First-principles data

BaSrO$_4$ (P4/mmm, tetragonal), (110)-oriented surface | r2SCAN (remark: perhaps lowered by a distortion) | surface energy per unit area: 0.5 J m⁻²
In$_5$Rh$_3$SiTe (Fmm2, orthorhombic), (100)-oriented surface | PBEsol | surface energy per unit area: 1.0 J m⁻²
PtMo$_5$Ge$_2$ (I4/mcm, tetragonal), (110)-oriented surface | r2SCAN | surface energy per unit area: 2.2 J m⁻²
Sc4Zr9S24 (P-31m), (0001) surface | r²SCAN+rVV10 (remark: may be polar) | surface energy per unit area: 0.4 J m⁻²
WScC$_2$ (Pnma, orthorhombic), (103)-oriented surface | r2SCAN | surface energy per unit area: 2.1 J m⁻²
PdGe$_4$O$_4$ (F$\bar{4}$3m, cubic), (110)-oriented surface | r²SCAN+rVV10 | surface energy per unit area: 0.4 J m⁻²
AlMg$_2$CuTe$_4$ (I$\bar{4}$, tetragonal), (102)-oriented surface | r2SCAN | surface energy per unit area: 0.4 J m⁻²
Ni$_4$Zr$_4$Ge$_3$Si (P$\bar{4}$3m, cubic), (100)-oriented surface, ISPIN = 1 | r²SCAN+rVV10 (remark: may be polar) | surface energy per unit area: 2.4 J m⁻²